We ran r²SCAN with HSE06 band edges on Ru on GaN(0001) (remark: this method failed its lab check) and found that its n-type barrier height is 1.63 eV and its p-type barrier height is 1.53 eV. Experiment gives Ru on GaN a Schottky barrier for electrons of 1.04 eV (n-type, Pt/Ru bilayer contact, C-V).